Calculated properties

crystal, system, method, remark, result
clean β-Ga₂O₃(010) surface, "surface Ga atom (bonded to 4 O; 0.7 Å below the adsorbate-free surface's top heavy atom) beside reacted EtSH (split into C2H5S (on Ga) and H (on O)), adsorbate coverage of 0.73 per nm²", HSE06 ΔSCF on r2SCAN+rVV10 geometries, "its lab check passed, but had no case like this; the surface is metastable, as it has a lower form; other products may be lower", ΔEB(Ga 2p3/2) relative to the substrate line 1.01 eV
bare amorphous InGaZnO4, "surface Ga atom (bonded to 3 O, and to C of the adsorbate; 0.8 Å below the adsorbate-free surface's top heavy atom) beside the adsorbed product of the step AlMe2* → AlMe* + Me* (earlier: AlMe3 monomer dissociates at its bond to Me), coverage 0.86 per nm²", HSE06 ΔSCF on r2SCAN+rVV10 geometries, "its lab check passed, but had no case like this; one small patch, and a learned potential made the glass; the product may have lower forms", ΔEB(Ga 2p3/2) relative to the substrate line -0.02 eV
α-cristobalite SiO₂(101) surface with 2.4 OSi(CH3)3 and 2.4 OH groups per nm², "Ga atom (bonded to 3 C, and to O of the surface) of intact adsorbed GaMe3, adsorbate coverage of 0.61 per nm²", HSE06 ΔSCF on r2SCAN+rVV10 geometries, not checked against measurements; one of several forms of this termination, XPS shift ΔEB of Ga 2p3/2 relative to Ga with 3 C neighbours in trimethylgallium vapour -1.88 eV
clean GaAs(110), "surface Ga atom (bonded to 3 As, and to C of the adsorbate; 0.1 Å below the adsorbate-free surface's top heavy atom) beside reacted InMe3 (split into C2H6In (on As) and CH3 (on Ga)), adsorbate coverage of 0.74 per nm²", HSE06 ΔSCF on r2SCAN+rVV10 geometries, "its lab check passed, but had no case like this; other products may be lower", ΔEB(Ga 2p3/2) relative to the substrate line -0.43 eV